DFT results

| Crystal | Symmetry | Case | Theory | Cell volume per atom [Å³/atom] |
|---|---|---|---|---|
| Pd₂PtCoSi₅ | P3m1 | -1.5% [0001] uniaxial strain | hybrid DFT (HSE06) | 15 |